Calculated properties

## Ta$_2$NbMoCo$_8$ (space group P3m1)
PBEsol+DMFT results
max. long-lived d moment (PM state): 0.324 μ_B
maximum equal-time d-shell moment: 1.789 μ_B

## MgSc6Cu5 (space group Cmmm), (010) surface, 13.8 Å film
MACE-MPA-0 (machine-learned potential) results
specific surface energy: 1.15 J/m2

## Sc$_4$In$_2$Al$_2$ON$_7$ (space group R3m), two widely spaced dopants
HSE06 results
remark: doubtful: it includes the strain energy of another functional's geometry
pair interaction energy (negative = attractive): 0.524 eV

## Ag$_2$Cu$_7$ (space group P-31m)
HSE06 results
density of electronic states g(E) within roughly 0.4 eV on either side of the Fermi level: 0.258 states/eV per atom

## Ti$_4$Al (space group C2/c), Sn replacing Al, substitution level 1/6
PBEsol results
remark: doubtful: the average over energy may be far from the value at the Fermi level itself, and can even change the other way
density of electronic states g(E) within roughly 0.4 eV on either side of the Fermi level: 1.272 states/eV per atom

## GaAlAs$_2$ (space group Pm), neutral Ga monovacancy (site 1 of 3), 48-atom simulation cell
HSE06 results
computed max. energy gap near E$_F$: 1.649 eV
computed highest occupied to lowest unoccupied eigenvalue gap: 0.000 eV

## rubidium hydrogen sulfide (space group Cmcm), neutral native H interstitial, 24-atom simulation cell
HSE06 results
computed max. energy gap near E$_F$: 2.086 eV
computed highest occupied to lowest unoccupied eigenvalue gap: 1.737 eV
net spin magnetization integrated over the cell: 1 μ_B
highest spin magnetic moment among all atomic sites: 0.490 μ_B

## Zr$_8$N$_2$O$_3$ (space group C2/m)
HSE03 results
computed E$_g$: 0.00 eV